First-principles data

aqueous [WOF3(OH)(H2O)]⁻, distorted octahedral, doublet by ωB97M-V/SMD//B3LYP-D4 with no outer waters → spin population ρs(W) 0.93